Computed values

Formula & Space group & Case & Method & Remark & Result \\
\hline
interstitial hydrogen near the interface of SiO$_2$ with Si$_{0.75}$Ge$_{0.25}$(001) pseudomorphically strained to Si & - & 2.0 Å into the amorphous SiO2 from interface 2, bonded to 1 O at charge +1, bonded to 1 H at charge -1 & HISS & one site in one model; the defect moves or rebonds away from this site; its depth differs with its charge; the same calculation in HSE06 missed its lab check & (+1/-1) charge transition level above the VBM of Si$_{0.75}$Ge$_{0.25}$ 0.85 eV \\
Cu & Fm-3m & Cu divacancy & r²SCAN & not checked against measurements & association energy (positive = bound) for 2 × Cu vacancy 0.04 eV \\
amorphous Al$_2$O$_3$ with 7.2 OH/nm² & - & reaction [C5H7O2]* + Mo(C6H6)2 → [C5H7O2]Mo(C6H6)* + C6H6 at a full inhibitor layer of acetylacetone (enol) (bound by Hacac + OH* → C5H7O2* + H2O; 3.6 per nm²), less one molecule per cell,, 1.11 nm² cell, gas at 10 Pa & transition-state theory on HSE06-D3(BJ)//r2SCAN+rVV10 & not checked against measurements; a lower path may exist; a structure isn't fully relaxed; an unconfirmed saddle; one patch of a glass that a learned potential made; the slab has a lower form; with estimated vibrations & log10 of the reactive sticking probability at 250 °C -23.1 \\
pristine monoclinic HfO$_2$(001) & - & surface Hf atom (bonded to 6 O, and to O of the adsorbate; 1.1 Å below the adsorbate-free surface's top heavy atom) beside reacted acetylacetone (enol) (split into C5H7O2 (on Hf) and H (on O)), coverage 0.95 per nm² & r2SCAN ΔSCF on r2SCAN+rVV10 geometries & its lab check passed, but had no case like this; the surface is metastable, as it has a lower form; other products may be lower; less sure for a transition metal in a compound & Hf 4f7/2 chemical shift referenced to the substrate's own Hf 4f7/2 line -0.05 eV; Hf 4f7/2 initial-state shift vs. the substrate line -0.14 eV; Hf 4f7/2 core-level shift from the substrate line (final-state part only) 0.09 eV \\
yttrium and tantalum co-doped tetragonal-phase Hf$_{0.5}$Zr$_{0.5}$O$_2$ (P42/nmc), at 3.12% and 3.12% of cation sites, respectively & - & stress-free, one quasi-random Hf15Zr15YTaO64 cell & r2SCAN+rVV10 & - & mean BEC of Y 3.98 e; mean BEC of Hf 5.33 e; mean BEC of Zr 5.41 e; mean BEC of Ta 6.13 e; mean BEC of O -2.67 e \\
α-SiO$_2$(0001) (quartz) with 9.7 geminal Si–OH groups per nm² & - & surface O atom (bonded to H and Si, and to In of the adsorbate; donating an H bond to O; 0.2 Å below the adsorbate-free surface's top heavy atom) beside intact adsorbed InMe3, coverage 0.70 per nm² & r2SCAN+rVV10 & - & internuclear distance of the oxygen-hydrogen bond 0.99 Å; internuclear distance of the oxygen-silicon bond 1.63 Å; surface–adsorbate O–In bond length 2.42 Å; H···A contact length of the donated hydrogen bond (A = O) 1.69 Å \\
interstitial fluorine in amorphous indium gallium oxide (In:Ga = 2:1) & - & mean over sites, Fermi level at the conduction band minimum, against ½F2 & HSE06 & a learned potential made the glass; not checked against measurements & ΔE$_f$ (charge -1) -2.76 eV \\
amorphous indium gallium zinc oxide with an atomic ratio of In:Ga:Zn = 4:1:1 & - & O atom (bonded to 2 In and 2 Zn; to 2 In and 1 Zn without the defect; 3.82 Å from the defect) at interstitial H (charge -1; as a hydroxyl; nearest metals Zn at 2.5 Å, In at 2.8 Å, In at 2.8 Å, Ga at 3.0 Å and Ga at 3.1 Å) & r²SCAN & not checked against measurements; a learned potential made the glass; it may ionize in a larger cell; metals trap two of the electrons, and in HSE06 such forms are almost never as stable as charge +1; without the cell's charged background, about 0.2 eV higher per unit of positive charge; with the core hole its sign may differ & initial-state chemical shift of the O 1s binding energy from its mean in the defect-free film -0.39 eV; O 1s binding energy shift in the initial-state approximation, relative to the same atom without the defect 0.58 eV \\
amorphous indium gallium zinc oxide with an atomic ratio of In:Ga:Zn = 2:1:1 & - & Ga atom (with a share of the trapped electrons; neighbours O at 1.84, 1.98 and 2.01 Å; nearest metal Zn at 2.45 Å; 1.68 Å from the defect) at an O vacancy (charge 0; the missing O was bonded to 1 In, 1 Ga and 1 Zn; nearest metals Zn at 1.5 Å, Ga at 1.7 Å, In at 2.1 Å, Ga at 2.9 Å and Zn at 3.5 Å) & r²SCAN & not checked against measurements; a learned potential made the glass; with the core hole its sign may differ & initial-state chemical shift of the Ga 1s binding energy from its mean in the defect-free film 0.38 eV; Ga 1s binding energy shift in the initial-state approximation, relative to the same atom without the defect 0.22 eV \\
one added water molecule (whole or as two hydroxyls) in amorphous In-Ga oxide (In:Ga = 1:1) & - & at a site beside a void where it rests at charge 0 as two hydroxyls, with O bonded to In at 2.16 Å, In at 2.31 Å, In at 2.50 Å, and O bonded to Ga at 1.95 Å, In at 2.35 Å, In at 2.38 Å & HSE06 (relaxed in HSE06) & a learned potential made the glass; not checked against measurements, and a related check on crystals missed; one site in one model & energy of the hydroxyl pair with respect to the undissociated molecule -0.45 eV \\
CH$_2$CHCHCH$_2$ on N/Ti-terminated TiN(100) & - & - & r2SCAN+rVV10//rev-vdW-DF2 & the same calculation in rev-vdW-DF2 missed its lab check & E$_{ad}$ (negative = bound) -1.55 eV; E$_{form}$ using CH$_4$ gas and H$_2$ gas as references 3.80 eV \\
reaction MgHCl(g) + e⁻ → MgH⁺(g) + Cl(g) + 2e⁻ & - & - & ωB97M-V//ωB97X-D3(BJ) & not checked against measurements & 0 K thermochemical threshold energy 11.80 eV \\